Simulation summary

* hydroxylated monoclinic HfO2(-111), with 2.3 terminal OH, 2.3 bridging OH and 2.3 H2O per nm², surface O atom (bonded to H and Hf, and to Hf of the adsorbate; accepting an H bond from O; 0.3 Å below the adsorbate-free surface's top heavy atom) beside intact adsorbed Hf(NEtMe)4, coverage 0.76 per nm²: HSE06 ΔSCF on r²SCAN+rVV10 geometries (remark: its lab check passed, but had no case like this; at best metastable, as a reacted form is lower; a bond of the surface opens) O 1s binding energy (referenced to the vacuum level of the adsorbate-free surface, calibrated to one measured line) 535.98 eV, binding energy offset of the oxygen 1s photoemission peak from the substrate's own peak 1.26 eV
* hydroxylated α-Al$_{2}$O$_{3}$ (0001) facet with bridge-bonded OH at a surface concentration of 15.3/nm², surface O atom (bonded to 2 Al, and to Al of the adsorbate; accepting an H bond from O; level with the adsorbate-free surface's top heavy atom) beside the adsorbed product of the step O-AlMe2* → O-Al(CH2)* + CH4 (earlier: AlMe3 monomer binds at O-H and loses Me as CH4), coverage 0.73 per nm²: PBEsol ΔSCF on r²SCAN+rVV10 geometries (remark: its lab check passed, but had no case like this; the product may have lower forms) O 1s binding energy (referenced to the vacuum level of the adsorbate-free surface, calibrated to one measured line) 533.87 eV, binding energy offset of the oxygen 1s photoemission peak from the substrate's own peak -0.47 eV
* non-crystalline Ta$_{2}$O$_{5}$ carrying 4.7 OH per nm² of surface, surface O atom (bonded to 2 Ta, and to Al of the adsorbate; 2.2 Å below the adsorbate-free surface's top heavy atom) beside the adsorbed product of the step O-H* + O-AlMe(OiPr)* → (O)2Al(OiPr)* + CH4 (earlier: AlMe2(OiPr) monomer binds at O-H and loses Me as CH4), coverage 0.79 per nm²: r²SCAN ΔSCF on r²SCAN+rVV10 geometries (remark: its lab check passed, but had no case like this; one small patch, and a learned potential made the glass; the surface is metastable, as it has a lower form; the product may have lower forms) O 1s binding energy (referenced to the vacuum level of the adsorbate-free surface, calibrated to one measured line) 535.57 eV, binding energy offset of the oxygen 1s photoemission peak from the substrate's own peak 0.34 eV, initial-state contribution to the O 1s core-level shift relative to the substrate peak -0.21 eV, relaxation contribution to the O 1s chemical shift with respect to the substrate peak 0.55 eV
* OH- and NH-covered beta-phase Si$_{3}$N$_{4}$(0001) (6.0 and 6.0 per nm², respectively), surface O atom (bonded to Si, and to B of the adsorbate; accepting an H bond from N; level with the adsorbate-free surface's top heavy atom) beside intact adsorbed BF3, coverage 0.67 per nm²: r²SCAN ΔSCF on r²SCAN+rVV10 geometries (remark: its lab check passed, but had no case like this; the surface is metastable, as it has a lower form; a bond of the surface opens) O 1s binding energy (referenced to the vacuum level of the adsorbate-free surface, calibrated to one measured line) 536.88 eV
* pristine In$_{0.5}$Ga$_{0.5}$As(110), O atom (in O2; bonded to O, and to Ga of the surface) of reacted O3 (split into O2 (on As and Ga) and O (on As and Ga)), coverage 0.69 per nm²: r²SCAN ΔSCF on r²SCAN+rVV10 geometries (remark: its lab check passed, but had no case like this; the alloy is an ordered stand-in; other products may be lower; less sure, as electrons probably drifted into a level that the hole pulls down) O 1s binding energy (referenced to the vacuum level of the adsorbate-free surface, calibrated to one measured line) 535.95 eV
* pristine Cu(111), O atom (bonded to C and Sn, and to 2 Cu of the surface) of intact adsorbed Sn(OMe)4, coverage 1.14 per nm²: RPBE ΔSCF on r²SCAN+rVV10 geometries (remark: its lab check passed, but had no case like this; partly dissociated, with a bond stretched by over 18%) O 1s core-level binding energy relative to E$_{F}$ (calibrated against one experimental peak) 530.62 eV
* (101) surface of α-cristobalite SiO$_{2}$ with a single-silanol density of 4.9 nm⁻², O atom (bonded to C and Zr; one of 4 alike) of intact adsorbed Zr(OiPr)4, coverage 0.61 per nm²: r²SCAN ΔSCF on r²SCAN+rVV10 geometries (remark: its lab check passed, but had no case like this; at best metastable, as a reacted form is lower) O 1s binding energy (referenced to the vacuum level of the adsorbate-free surface, calibrated to one measured line) 536.14 eV, binding energy offset of the oxygen 1s photoemission peak from the substrate's own peak -1.83 eV, initial-state contribution to the O 1s core-level shift relative to the substrate peak -1.07 eV, relaxation contribution to the O 1s chemical shift with respect to the substrate peak -0.76 eV
* p(2×2) asymmetric-dimer reconstruction of clean Ge(100), O atom (in MoO2; bonded to Mo, and to Ge of the surface) of the adsorbed product of the step MoO2Cl* → MoO2* + Cl* (earlier: MoO2Cl2 dissociates at its bond to Cl), coverage 0.78 per nm²: r²SCAN ΔSCF on r²SCAN+rVV10 geometries (remark: its lab check passed, but had no case like this; the product may have lower forms) O 1s binding energy (referenced to the vacuum level of the adsorbate-free surface, calibrated to one measured line) 534.77 eV
* bare C54-TiSi2(001), O atom (bonded to Mo, and to Ti of the surface) of intact adsorbed MoOCl4, coverage 0.64 per nm²: RPBE ΔSCF on r²SCAN+rVV10 geometries (remark: its lab check passed, but had no case like this; the thin slab distorts; the surface is metastable, as it has a lower form; partly dissociated, with a bond stretched by over 18%; at best metastable, as a reacted form is lower) O 1s core-level binding energy relative to E$_{F}$ (calibrated against one experimental peak) 529.36 eV
* diamond(100)-(2×1), with one H on each dimer atom, O atom (in OH; bonded to H, and to C of the surface) of reacted atomic O (turned into OH (with H from the slab, on C)), coverage 0.99 per nm²: PBEsol ΔSCF on r²SCAN+rVV10 geometries (remark: other products may be lower) O 1s binding energy (referenced to the vacuum level of the adsorbate-free surface, calibrated to one measured line) 536.75 eV
* hydroxylated anatase TiO$_{2}$(001) at a terminal OH coverage of 4.7 nm⁻², surface O atom (bonded to 2 H and Ti; donating an H bond to O; 0.1 Å above the adsorbate-free surface's top heavy atom) beside reacted SiH2I2 (split into H2ISi (on O) and I (on Ti)), coverage 0.78 per nm²: r²SCAN ΔSCF on r²SCAN+rVV10 geometries (remark: its lab check passed, but had no case like this; the real surface's full reconstruction is left out; other products may be lower) O 1s binding energy (referenced to the vacuum level of the adsorbate-free surface, calibrated to one measured line) 538.92 eV, binding energy offset of the oxygen 1s photoemission peak from the substrate's own peak 3.27 eV, initial-state contribution to the O 1s core-level shift relative to the substrate peak 1.22 eV, relaxation contribution to the O 1s chemical shift with respect to the substrate peak 2.05 eV
* hydroxylated (0001) slab of hexagonal La$_{2}$O$_{3}$ (OH coverage: 10.0 nm⁻²), O atom (bonded to Mo, and to La of the surface) of intact adsorbed MoO2Cl2, coverage 0.83 per nm²: PBEsol ΔSCF on r²SCAN+rVV10 geometries (remark: its lab check passed, but had no case like this; one of several forms of this termination; the surface is metastable, as it has a lower form; partly dissociated, with a bond stretched by over 18%; a bond of the surface opens; a little less sure, as it converged slowly) O 1s binding energy (referenced to the vacuum level of the adsorbate-free surface, calibrated to one measured line) 534.26 eV
* In$_{2}$O$_{3}$(111) (bixbyite, fluorinated, bridging F at 3.4 nm⁻²), surface O atom (bonded to H and 3 In; 0.9 Å below the adsorbate-free surface's top heavy atom) beside reacted hexafluoroacetylacetone (enol) (split into C5HF6O2 (on In) and H (on O)), coverage 0.56 per nm²: r²SCAN ΔSCF on r²SCAN+rVV10 geometries (remark: its lab check passed, but had no case like this; other products may be lower) O 1s binding energy (referenced to the vacuum level of the adsorbate-free surface, calibrated to one measured line) 537.84 eV, binding energy offset of the oxygen 1s photoemission peak from the substrate's own peak 2.45 eV, initial-state contribution to the O 1s core-level shift relative to the substrate peak 1.48 eV, relaxation contribution to the O 1s chemical shift with respect to the substrate peak 0.97 eV
* clean m-ZrO$_{2}$($\bar{1}$11), surface O atom (bonded to 2 Zr, and to In of the adsorbate; level with the adsorbate-free surface's top heavy atom) beside intact adsorbed InMe3, coverage 0.75 per nm²: HSE06 ΔSCF on r²SCAN+rVV10 geometries (remark: its lab check passed, but had no case like this) O 1s binding energy (referenced to the vacuum level of the adsorbate-free surface, calibrated to one measured line) 534.49 eV, binding energy offset of the oxygen 1s photoemission peak from the substrate's own peak -0.68 eV
* hydroxylated wurtzite ZnO(0001) (5.6 bridging OH/nm²), O atom (in HOZn; bonded to H and Zn, and to Zn of the surface) of the adsorbed product of the step O-ZnEt* + OH → O-Zn(OH)* + Et (earlier: ZnEt2 binds at O-H and loses Et as C2H6), coverage 0.92 per nm²: PBEsol ΔSCF on r²SCAN+rVV10 geometries (remark: its lab check passed, but had no case like this; the slab has an unscreened polarization field; the slab's own field lowers the top's lines by roughly 0.2 eV against the substrate's; the product may have lower forms) O 1s binding energy (referenced to the vacuum level of the adsorbate-free surface, calibrated to one measured line) 534.81 eV, binding energy offset of the oxygen 1s photoemission peak from the substrate's own peak 1.29 eV
* metal-insulator-metal stack (amorphous Al$_{2}$O$_{3}$, Mo(110) electrodes, O excess of 6.2 atoms/nm²), O atom (bonded to 2 Al at 1.72 to 1.88 Å and 1 Y at 2.17 Å; bonded to the added Y; 3.4 Å into the amorphous Al2O3 from the electrode's outer plane) at Y on Al's site (2.4 Å into the amorphous Al2O3 from the electrode's outer plane) in a stack: PBEsol ΔSCF on r²SCAN geometries (remark: atoms' shifts narrowly missed their lab check; one small model of the interface; the stack has a lower, rebuilt form; the oxide's binding energies are probably too high) Fermi-level-referenced O 1s binding energy (calibrated with one measured line) 531.00 eV
* (010) β-Ga$_{2}$O$_{3}$ hydroxylated to 5.8 bridging and 5.8 terminal OH/nm², surface O atom (bonded to H and Ga, and to Al of the adsorbate; 0.1 Å below the adsorbate-free surface's top heavy atom; one of 2 alike) beside the adsorbed product of the step O-H* + AlMe3 → O-AlMe2* + CH4, coverage 0.73 per nm²: r²SCAN ΔSCF on r²SCAN+rVV10 geometries (remark: its lab check passed, but had no case like this; the product may have lower forms) O 1s binding energy (referenced to the vacuum level of the adsorbate-free surface, calibrated to one measured line) 536.76 eV, binding energy offset of the oxygen 1s photoemission peak from the substrate's own peak 1.02 eV, initial-state contribution to the O 1s core-level shift relative to the substrate peak -0.05 eV, relaxation contribution to the O 1s chemical shift with respect to the substrate peak 1.07 eV
* F-covered AlN(0001) (3 F per 4 topmost Al), O atom (bonded to C, and to Al of the surface) of intact adsorbed acetylacetone (enol), coverage 1.00 per nm²: HSE06 ΔSCF on r²SCAN+rVV10 geometries (remark: its lab check passed, but had no case like this; the slab has an unscreened polarization field; the slab's own field lowers the top's lines by roughly 0.55 eV against the substrate's; a bond of the surface opens) O 1s binding energy (referenced to the vacuum level of the adsorbate-free surface, calibrated to one measured line) 538.61 eV
* non-crystalline InGaZnO$_{4}$ carrying 6.9 OH per nm² of surface, surface O atom (bonded to Ga, and to Si of the adsorbate; 0.4 Å below the adsorbate-free surface's top heavy atom; one of 2 alike) beside the adsorbed product of the step O-H* + O-SiCl3* → (O)2SiCl2* + HCl (earlier: SiCl4 binds at O-H and loses Cl as HCl), coverage 0.86 per nm²: r²SCAN ΔSCF on r²SCAN+rVV10 geometries (remark: its lab check passed, but had no case like this; one small patch, and a learned potential made the glass; the surface is metastable, as it has a lower form; the product may have lower forms) O 1s binding energy (referenced to the vacuum level of the adsorbate-free surface, calibrated to one measured line) 536.04 eV, binding energy offset of the oxygen 1s photoemission peak from the substrate's own peak 1.50 eV, initial-state contribution to the O 1s core-level shift relative to the substrate peak 0.38 eV, relaxation contribution to the O 1s chemical shift with respect to the substrate peak 1.12 eV
* bare zinc-blende ZnS(110), O atom (bonded to H and C, and to Zn of the surface; donating an H bond to S) of intact adsorbed MeOH, coverage 0.82 per nm²: HSE06 ΔSCF on r²SCAN+rVV10 geometries (remark: its lab check passed, but had no case like this) O 1s binding energy (referenced to the vacuum level of the adsorbate-free surface, calibrated to one measured line) 538.84 eV
* bare Al(111), O atom (bonded to 3 Al of the surface; one of 2 alike) of the adsorbed product of the step O2 → O* + O* (O2 dissociates at its O-O bond), coverage 0.91 per nm²: r²SCAN ΔSCF on r²SCAN+rVV10 geometries (remark: its lab check passed, but had no case like this; the product may have lower forms) O 1s core-level binding energy relative to E$_{F}$ (calibrated against one experimental peak) 530.99 eV
* bare Ta(110), O atom (bonded to 3 Ta of the surface) of adsorbed atomic O, coverage 0.81 per nm²: PBEsol ΔSCF on r²SCAN+rVV10 geometries O 1s core-level binding energy relative to E$_{F}$ (calibrated against one experimental peak) 530.81 eV
* pristine Pt(111), O atom (bonded to H and C; donating an H bond to O) of intact adsorbed acetylacetone (enol), coverage 0.94 per nm²: r²SCAN ΔSCF on r²SCAN+rVV10 geometries (remark: its lab check passed, but had no case like this) O 1s core-level binding energy relative to E$_{F}$ (calibrated against one experimental peak) 532.21 eV
* hydrogen-passivated Si(110) surface with one H per outermost Si atom, O atom (bonded to 2 Si of the surface) of reacted N2O (split into N2 (with no bond to the surface) and O (on Si)), coverage 0.80 per nm²: HSE06 ΔSCF on r²SCAN+rVV10 geometries (remark: other products may be lower) O 1s binding energy (referenced to the vacuum level of the adsorbate-free surface, calibrated to one measured line) 535.87 eV